At the r2SCAN level, Ga<sub>4</sub>Ni<sub>5</sub>Zn (P4/mmm) shows a number of electrons in occupied 4p states per Ga atom of 2.5 and a gallium 4p band centre (filled states only, Fermi level at zero) of -4.78 eV.
At the r2SCAN+rVV10 level, AgBa<sub>2</sub>ClO<sub>2</sub> (R-3m) shows a minimum silver–oxygen bond distance d<sub>min</sub> of 2.02 Å, a minimum barium–oxygen bond distance d<sub>min</sub> of 2.54 Å and a minimum barium–chlorine bond distance d<sub>min</sub> of 3.30 Å.
According to r2SCAN, KRbS<sub>4</sub>Sc<sub>2</sub> (P-6m2) has an energy above hull (E<sub>hull</sub>) of 1 meV per atom, an E<sub>coh</sub> of 4.70 eV per atom and a density ρ of 3.01 g/cm3.
According to r2SCAN, MgPd<sub>3</sub> (Pmmn) has a number of electrons in occupied 4d states per Pd atom of 9.5 and a palladium 4d band centre (filled states only, Fermi level at zero) of -2.48 eV.
According to r2SCAN, CuScSeSrTe<sub>2</sub> (Cmcm) has a r2SCAN gap without SOC of 0.56 eV.
At the r2SCAN level, Ho4RhCd (F-43m) shows a minimum holmium–rhodium bond distance d<sub>min</sub> of 2.78 Å, a d<sub>NN</sub>(Cd–Cd) of 3.07 Å and a minimum holmium–cadmium bond distance d<sub>min</sub> of 3.23 Å.
According to r2SCAN+rVV10, Li2SrPaBr8 (P-1) has a volume per atom of 32.3 Å³/atom.
At the r2SCAN+rVV10 level, Se<sub>2</sub>Te<sub>6</sub>Ti<sub>5</sub> (C2/m) shows a formation enthalpy of -0.99 eV per atom.
According to r2SCAN, Hf<sub>5</sub>Si<sub>4</sub>Ta (P4/m) has a density of states at the Fermi level with spin-orbit coupling of 0.52 per eV per atom and a cohesive energy including spin-orbit coupling of 6.46 eV per atom.
According to r2SCAN+rVV10, NiO<sub>8</sub>Pt<sub>3</sub> (R-3m) has a density-of-states mass of conduction electrons of 7.7 m0, an effective density of states for electrons at T = 300 K of 5.3e+20 cm^-3, a spacing of the two lowest CBs of 0.20 eV, an effective hole mass of 4.9 m0, a hole DOS mass m<sub>dh</sub> of 15 m0 and a VB effective density of states at 300 K of 1.5e+21 cm^-3.
At the r2SCAN level, Cu<sub>2</sub>Na<sub>2</sub>PuS<sub>4</sub> (C2/m) shows a conduction-band effective mass of 7.40 m0.
According to HSE06, AgCaLuS<sub>3</sub> (C2/m) has a calculated energy gap of 1.66 eV.
At the r2SCAN level, NpRh3H (Pm-3m) shows an interband imaginary permittivity ε″ at 0.5 eV of 63, an interband imaginary permittivity ε″ at 0.75 eV of 41, an interband imaginary permittivity ε″ at 1 eV of 36, an interband imaginary permittivity ε″ at 1.25 eV of 21, an interband imaginary permittivity ε″ at 1.5 eV of 19 and an interband imaginary permittivity ε″ at 2 eV of 16.
At the r2SCAN level, LaScAgZn (F-43m) shows an unscreened Drude plasma frequency ħω_p of 3.77 eV, an energy of the lowest plasmon mode of 4.78 eV, a width of the transparent window on the high-energy side of the plasmon of 0.00 eV, a plasmonic quality factor −ε<sub>1</sub>/ε<sub>2</sub> at 633 nm of 0.46, a solar absorptance α<sub>s</sub> (opaque) of 43 % and a fraction of daylight transmitted by a 10-nm-thick film of 46 %.
At the r2SCAN level, BaSn<sub>3</sub>Sr (Cmcm) shows a bulk modulus of 34 GPa.
According to r2SCAN+U, Cu<sub>3</sub>LaO<sub>12</sub>Rh<sub>4</sub> (Im-3) has a site-projected magnetic moment of Cu of 0.64 μB, a site-projected magnetic moment of Rh of 0.41 μB and a site-projected magnetic moment of O of 0.17 μB.
According to r2SCAN+rVV10, RaSn2O2(OH)2 (P21/m) has an energy above hull (E<sub>hull</sub>) of 13 meV per atom, an E<sub>coh</sub> of 4.47 eV per atom, a density ρ of 5.80 g/cm3 and a formation energy with SOC of -1.726 eV per atom.
According to r2SCAN+rVV10, C<sub>8</sub>H<sub>7</sub>NO<sub>3</sub>S (P2<sub>1</sub>/m) has an average Bader charge of C of 0.20 e, an average Bader charge of H of 0.10 e, an average Bader charge of O of -1.31 e, an average Bader charge of N of -1.43 e and an average Bader charge of S of 3.11 e.
According to r2SCAN, As<sub>3</sub>Ba<sub>2</sub>Pd<sub>4</sub>Sb (P-4m2) has an interband imaginary permittivity ε″ at 0.5 eV of 72, an interband imaginary permittivity ε″ at 0.75 eV of 33, an interband imaginary permittivity ε″ at 1 eV of 30, an interband imaginary permittivity ε″ at 1.25 eV of 19, an interband imaginary permittivity ε″ at 1.5 eV of 11 and an interband imaginary permittivity ε″ at 2 eV of 6.8.
At the r2SCAN+rVV10 level, AsPaS<sub>4</sub> (C2) shows an energy above hull (E<sub>hull</sub>) of 81 meV per atom, an E<sub>coh</sub> of 4.73 eV per atom, a density ρ of 4.75 g/cm3 and a formation energy with SOC of -1.037 eV per atom.
According to r2SCAN+rVV10, Fr<sub>2</sub>NpS<sub>3</sub> (C2/c) has a fully spin-polarised energy range at the top of the valence band of 1.03 eV and a fully spin-polarised energy range at the bottom of the conduction band of 1.05 eV.
According to r2SCAN+rVV10, C<sub>6</sub>H<sub>12</sub>F<sub>6</sub>O<sub>8</sub>S<sub>4</sub>Sr (C2/c) has an energy above hull (E<sub>hull</sub>) of 265 meV per atom, an E<sub>coh</sub> of 4.20 eV per atom and a density ρ of 2.19 g/cm3.
According to r2SCAN+rVV10 shifted to the HSE06 gap, C16H14N2O4 (P-1) has a direct-transition absorption onset at α = 1 × 10⁴ cm⁻¹ of 3.53 eV, a calculated onset energy in excess of the band gap E<sub>g</sub> of 0.00 eV, a direct-transition absorption onset at α = 10 × 10⁴ cm⁻¹ of 3.64 eV, an absorption coefficient at 589 nm from direct transitions of 0.00 per μm and an ideal solar cell efficiency η (thickness L = 0.5 μm, direct absorption) of 1.1 %.
According to r2SCAN, K2Cu2HfSe4 (C2/m) has an effective mass of holes in the b direction of 0.28 m0, a hole effective mass along [100] of 1.1 m0 and a m<sub>h</sub>* (⊥ ab plane) of 39 m0.